Computed values

decomposition Al(CH$_3$)$_2$ClI* → Al(CH$_3$)ClI* + CH$_3$* on CuAl(001) in its η2 phase (Al/Cu-terminated, axes b < c < a) by r²SCAN+rVV10//rev-vdW-DF2 (remark: this method puts whole depositions too far uphill) -> reaction energy (each species adsorbed separately) -0.58 eV
amorphous SrTiO3, reaction Ti-O + HCl → Ti-Cl + H-O of one molecule with one Ti-O bond, at one 1.8 Å bond picked as typical, with the attacked Ti bonded to 4 O, and the leaving O to 1 Ti and 3 Sr at angles of 109°, 114° and 124° to the bond by rev-vdW-DF2 on r²SCAN+rVV10 geometries (remark: the same calculation in r2SCAN+rVV10 missed its lab check on reaction energies; a learned potential made the glass; other bonds change too; the search is unsure in glasses with a metal; the molecule falls apart with no barrier; the attacked bond doesn't fully break; includes a lasting rearrangement of the glass) -> reaction energy (from the free gas and the empty glass, negative if favourable) 0.47 eV
bare bixbyite Sc2O3(111), ligand transfer O* + SOCl2 → O-SOCl* + Cl*, which hands Cl to a top Sc atom (originally bonded to 5 O), 1.67 nm² cell by RPBE//r²SCAN+rVV10 (remark: not checked against measurements; the ligand ends on another atom) -> reaction energy (from the separated reactants to the product) -1.79 eV, reaction energy (from the separated reactants to the product, at the best site found) -1.97 eV
the reaction CH2C(CH)O* → CH2C(C)O* + H* on Al/Ru-terminated RuAl(110) by RPBE//rev-vdW-DF2 (remark: not checked against measurements) -> reaction energy (each species adsorbed separately) 0.05 eV
HCOOH(ads) → HCOO(ads) + H(ads) on Ir(111) with 1.9 nm⁻² of preadsorbed hexafluoroacetylacetonate, 1.61 nm² cell, hfac: hexafluoroacetylacetonate by RPBE//rev-vdW-DF2 (remark: not checked against measurements) -> reaction energy (each species adsorbed separately) -0.26 eV
BPSG with an atomic ratio B:P:Si = 3:2:14 (modeled as Si$_{28}$B$_6$P$_4$O$_{75}$), reaction Si-O + HCl → Si-Cl + H-O of one molecule with one Si-O bond, lowest found in a search over such bonds by r²SCAN on r²SCAN+rVV10 geometries (remark: the same calculation in r2SCAN+rVV10 missed its lab check on reaction energies; the glass is a bond-switching model) -> reaction energy (from the free gas and the empty glass, negative if favourable) -0.01 eV
reaction iPr-dad* → CH3CH(CH2)NCHCHNCH(CH3)CH3* + H* on Al-terminated NiAl(100), iPr-dad: 1,4-diisopropyl-1,4-diazabutadiene by r²SCAN+rVV10//rev-vdW-DF2 (remark: not checked against measurements) -> reaction energy (each species adsorbed separately) -0.69 eV
reaction Mo(NH3)Cp2* → MoCp2* + NH3* on Mo/N-terminated β-Mo2N(001) by r²SCAN+rVV10//rev-vdW-DF2 (remark: this method puts whole depositions too far uphill; an adsorbate's ring lies on the surface, and has nearly left its metal; the program warned about an electronic state) -> reaction energy (each species adsorbed separately) -0.72 eV
AlHCl_ads → AlCl_ads + H_ads on aluminum-terminated Ni$_2$Al$_3$(10$\bar{1}$1) by optB88-vdW//rev-vdW-DF2 (remark: this method puts whole depositions too far uphill) -> reaction energy (each species adsorbed separately) -0.23 eV
the reaction Ru(dmbd)(CO)3* + O* → Ru(CH3C(CH)C(CH2)CH3)(CO)3* + OH* on Ru(10-15), dmbd: 2,3-dimethylbutadiene by rev-vdW-DF2 (remark: this method puts whole depositions too far uphill) -> reaction energy (each species adsorbed separately) -0.31 eV
amorphous SiO2 with one OH group to six Si (modelled as Si36O75H6), reaction Si-OH + CH3OH → Si-OCH3 + H2O of one molecule with one Si-OH bond, at one 1.61 Å bond picked for a low transition state, with the attacked Si bonded to 4 O, and the leaving O to 1 H and 1 Si at an angle of 121° to the bond by r²SCAN on r²SCAN+rVV10 geometries (remark: the same calculation in r2SCAN+rVV10 missed its lab check on reaction energies; the glass is a bond-switching model; includes a lasting rearrangement of the glass) -> reaction energy (from the free gas and the empty glass, with the by-product removed to the gas, negative if favourable) 0.49 eV
the reaction CHCHCH* → CHCHC* + H* on Al/Cu-terminated θ-CuAl2(101) by RPBE//rev-vdW-DF2 (remark: not checked against measurements; the surface itself rearranges) -> reaction energy (each species adsorbed separately) 0.38 eV
amorphous SiO$_2$ with 4.1 OH/nm², reaction O-H* + O-VOCl2* → (O)2VOCl* + HCl (later ligand exchange; following O-H* + VOCl3 → O-VOCl2* + HCl; the grafted V is bonded to one O of the surface), 1.45 nm² cell by r²SCAN+rVV10 (remark: not checked against measurements; one patch of a glass that a learned potential made) -> reaction energy (to the separated products) 0.64 eV, reaction energy (to the adsorbed products, before desorption) 0.37 eV, desorption energy of the gaseous product 0.26 eV
hydroxylated anatase TiO2(001), with 4.7 terminal OH per nm², reaction O-H* + ZrCp(NMe2)3 → O-Zr(C5H5)(NMe2)2* + HNMe2 (first ligand exchange), 1.28 nm² cell by RPBE//r²SCAN+rVV10 (remark: not checked against measurements) -> reaction energy (from the separated reactants to the separated products) -0.47 eV, reaction energy (from the separated reactants to the separated products, at the best site found) -0.79 eV, reaction energy (from the separated reactants to the adsorbed products, before desorption) 0.48 eV, desorption energy of the gaseous product -0.95 eV
Ni(111) at a terrace loading of 1.2 Cl/nm², etch step *Ni + *Cl → NiCl(g) (the Ni is an adatom, and takes Cl from the terrace), 0.83 nm² cell by r²SCAN+rVV10 (remark: not checked against measurements) -> reaction energy (to the adsorbed products, before desorption) 0.08 eV, reaction energy (to the adsorbed product in its lowest form found) 0.00 eV
cyclo[C(CH$_3$)(SiCl)CHCHCHCH]* splitting into cyclo[C(CH$_3$)(Si)CHCHCHCH]* and Cl* on Si-terminated HfSi(210) (lattice axes b < c < a) by optB88-vdW//rev-vdW-DF2 (remark: not checked against measurements) -> reaction energy (each species adsorbed separately) 0.10 eV
dimerized Si$_{0.5}$Ge$_{0.5}$(100)-(2×1) with all dimer atoms singly capped by chlorine, etch step (*Si)SiCl3 + *Ge-Cl → *Si-*Ge + SiCl4(g), where the two that stay were already bonded before the step (SiCl4 leaving, with a neighbour's Cl; once the site has reacted with 2 HCl), at the Si that starts bonded to Cl at 2.04, Cl at 2.04, Cl at 2.04 and Si at 2.38 Å, whose 2.38 Å bond breaks, 1.22 nm² cell by rev-vdW-DF2//r²SCAN+rVV10 (remark: r2SCAN+rVV10 missed its lab check on desorption; includes the strain of a crowded layer; may include the relief of strain in an etched pit; one random arrangement of the alloy) -> reaction energy (to the separated products) 0.56 eV, desorption energy of the gaseous product 0.07 eV
Si(110) with H termination away from the reaction site, reaction AsH2C(CH3)3(g) → AsHC(CH3)3* + H* (dissociative adsorption) at two top atoms that face each other across a trough (bare Si and bare Si), 1.25 nm² cell by RPBE//r²SCAN+rVV10 (remark: not checked against measurements) -> reaction energy (from the separated reactants to the product) -1.76 eV
H-terminated Ge(110) (one H per surface Ge atom), etch step (*Ge)(*GeH)2Ge(NH2) + HCl(g) → (*Ge)(*GeH)GeCl(NH2) + *GeH2 (HCl breaking the Ge-Ge chain bond), 1.36 nm² cell by HSE06-D3(BJ)//r²SCAN+rVV10 with a ωB97M-V cluster correction (remark: not checked against measurements) -> reaction energy (from the separated reactants to the product) 0.75 eV
the reaction SiH3Cl* → SiH2Cl* + H* on Si-terminated NbSi2(10-12) precovered with 5.2 I per nm², 1.53 nm² cell by optB88-vdW//rev-vdW-DF2 (remark: not checked against measurements) -> reaction energy (each species adsorbed separately) -0.42 eV
MgSiO$_3$ with an amorphous structure, reaction Si-O + H2 → Si-H + H-O of one molecule with one Si-O bond, at one 1.68 Å bond picked as typical, with the attacked Si bonded to 4 O, and the leaving O to 2 Si and 1 Mg at angles of 90° and 154° to the bond by rev-vdW-DF2 on r²SCAN+rVV10 geometries (remark: the same calculation in r2SCAN+rVV10 missed its lab check on reaction energies; a learned potential made the glass; other bonds change too; the search is unsure in glasses with a metal) -> reaction energy (from the free gas and the empty glass, negative if favourable) 1.55 eV
decomposition of chemisorbed or physisorbed Hf(NH)F₃ to surface-bound HfNF₃ and H on Hf/N-terminated HfN(100) by RPBE//rev-vdW-DF2 (remark: this method puts whole depositions too far uphill) -> reaction energy (each species adsorbed separately) 0.10 eV
the reaction BH3* + Br* → BH2* + HBr* on Mo(321) precovered with 6.3 Br per nm², 1.11 nm² cell by optB88-vdW//rev-vdW-DF2 (remark: not checked against measurements) -> reaction energy (each species adsorbed separately) 1.43 eV
iodine transfer from cyclo[CH(SiI$_3$)CHCHCHCH]* to the Si-terminated ZrSi$_2$(021) surface (axes c < a < b), giving cyclo[CH(SiI$_2$)CHCHCHCH]* + I* by r²SCAN+rVV10//rev-vdW-DF2 (remark: not checked against measurements) -> reaction energy (each species adsorbed separately) -1.03 eV
the reaction NH* → H* + N* on Rh(100) by r²SCAN+rVV10//rev-vdW-DF2 (remark: not checked against measurements) -> reaction energy (each species adsorbed separately) 0.18 eV
CH$_2$OH* → HCHO* + H* step on Al-terminated D0₂₃-ZrAl$_3$(110) by optB88-vdW//rev-vdW-DF2 (remark: not checked against measurements) -> reaction energy (each species adsorbed separately) -0.43 eV
surface reaction SiBr$_2$Cl_ads → SiBr$_2$_ads + Cl_ads on tetragonal MoSi$_2$(110) terminated by both Mo and Si atoms by rev-vdW-DF2 (remark: not checked against measurements) -> reaction energy (each species adsorbed separately) -0.28 eV
GeSe$_2$ with an amorphous structure, reaction Ge-Se + HF → Ge-F + H-Se of one molecule with one Ge-Se bond, mean over 3 typical bonds by r²SCAN+rVV10 (remark: this method missed its lab check on reaction energies; a learned potential made the glass; at some sites it includes a lasting rearrangement of the glass) -> reaction energy (from the free gas and the empty glass, negative if favourable) 0.27 eV
decomposition of chemisorbed or physisorbed SiI$_3$CH$_2$CHCH$_2$ to surface-bound SiI$_2$CH$_2$CHCH$_2$ and I on Co/Si-terminated CoSi$_2$(110) by r²SCAN+rVV10//rev-vdW-DF2 (remark: not checked against measurements) -> reaction energy (each species adsorbed separately) -1.81 eV
SiH$_4$* → SiH$_3$* + H* on Ni/Si-terminated NiSi(111) with 8.6 preadsorbed CO per nm², 1.16 nm² cell by RPBE//rev-vdW-DF2 (remark: not checked against measurements; the surface itself rearranges; the layer rearranges into a higher form than its reference, and a lower one may exist) -> reaction energy (each species adsorbed separately) -0.39 eV
amorphous SiBCN with 8% H (modelled as Si28B24N54C8H10), reaction B-C + HBr → B-Br + H-C of one molecule with one B-C bond, at one 1.72 Å bond picked for a low transition state, with the attacked B bonded to 1 N and 2 C, and the leaving C to 4 B at angles of 87°, 109° and 119° to the bond by rev-vdW-DF2 on r²SCAN+rVV10 geometries (remark: the same calculation in r2SCAN+rVV10 missed its lab check on reaction energies; the glass is a bond-switching model; this glass's gap and easiest reactions may be those of defects; the molecule splits at another bond first) -> reaction energy (from the free gas and the empty glass, negative if favourable) -0.70 eV
hydroxylated monoclinic HfO2(-111), with 2.3 terminal OH and 2.3 bridging OH per nm², etch step *Hf + *OH + HF(g) + HF(g) → *Hf-F + HF(g) + H2O(g) (HF turning OH into H2O, with a second HF as the proton's relay), 1.31 nm² cell by ωB97M-V//r²SCAN+rVV10 (remark: not checked against measurements) -> reaction energy (from the separated reactants to the separated products) -0.20 eV, reaction energy (from the separated reactants to the separated products, at the best site found) -0.53 eV, reaction energy (from the separated reactants to the adsorbed products, before desorption) -2.61 eV